Simulation summary

27R-SiC, +3% biaxial strain in the (0001) plane, other dimensions held by PET-MAD-S 1.6 (machine-learned potential) → E_strain 30.89 meV atom⁻¹, mean in-plane stress σ_∥ (positive = tensile) 15.09 GPa
Co7Pd3 in P3m1, No. 156, +1% uniaxial strain along [1-100], other dimensions held by MEAM (force field) → E_strain 1.239 meV atom⁻¹, σ_uniaxial (tensile > 0) 3.169 GPa